Calculated properties

Task: estimate the r2SCAN50 result for Cs2IrKO6 (Fm-3m).
Answer: calculated largest energy gap near the Fermi level 4.405 eV and calculated gap between the highest occupied and lowest unoccupied levels 4.405 eV

Q: What does r2SCAN+D3(BJ) give for a Bi-for-Se substitution (Bi_Se) in AlISe (C2/m) (on 1 of 12 sublattice sites)?
A: The calculated largest energy gap near the Fermi level is 1.207 eV and the calculated gap between the highest occupied and lowest unoccupied levels is 0.738 eV.

Task: estimate the GFN1-xTB (tight binding) result for H2Ti6O13 (C2/m).
Answer: calculated largest energy gap near the Fermi level 2.213 eV and calculated gap between the highest occupied and lowest unoccupied levels 2.213 eV

Task: estimate the DFT (r2SCAN) result for AgAsO3 (R-3).
Answer: calculated largest energy gap near the Fermi level 1.020 eV and calculated gap between the highest occupied and lowest unoccupied levels 1.020 eV

Q: What does DFT (LDA) give for In substituting for Al (next to 1 As and 3 P) in Al3B2P4As (Cm) (1 in 21)?
A: The calculated largest energy gap near the Fermi level is 0.552 eV and the calculated gap between the highest occupied and lowest unoccupied levels is 0.552 eV.

Task: estimate the HSE06+D3(BJ) result for selenium disulphide (P1).
Answer: calculated largest energy gap near the Fermi level 2.235 eV and calculated gap between the highest occupied and lowest unoccupied levels 2.235 eV

Q: What does hybrid DFT (HSE06) give for a Na-for-Ge substitution (Na_Ge) (6-fold site) in γ-trigermanium tetranitride (Fd-3m) (on 1 of 12 sublattice sites)?
A: The calculated largest energy gap near the Fermi level is 0.760 eV, the calculated gap between the highest occupied and lowest unoccupied levels is 0.000 eV, the net μ_spin per cell is 3 Bohr magnetons and the largest atomic spin magnetic moment is 0.402 Bohr magnetons.

Task: estimate the hybrid DFT (HSE06) result for Ga substituting for B in Al3B2As5 (I-4m2) (1 in 10).
Answer: calculated largest energy gap near the Fermi level 1.399 eV and calculated gap between the highest occupied and lowest unoccupied levels 1.399 eV